DFT results

Calculations on [Hf(C5H7NO4)(OH)2(H2O)2](aq) (distorted pentagonal bipyramidal, singlet, ligand bound by 1 amine N and 2 carboxyl O; ligand, in any protonation state: L-glutamate) with B3LYP-D4/C-PCM with no outer waters yield a highest harmonic wavenumber of 3843 cm-1.

With B3LYP-D4/C-PCM with no outer waters, we obtain for the monocation [Y(C2H6O7P2)(H2O)7]⁺ in water solution (capped square antiprismatic, singlet, ligand bound by 2 phosphoryl O, protonated at alcohol O and phosphoryl O ×2; ligand, in any protonation state: 1-hydroxyethane-1,1-diphosphonate) a highest harmonic wavenumber of 3844 cm-1.